Calculated properties

We ran PBEsol on a neutral K monovacancy in hexagonal potassium tin arsenide KSnAs in P6₃mc (pure-element reservoirs, 24-atom supercell) and found that its E_f is 1.67 eV.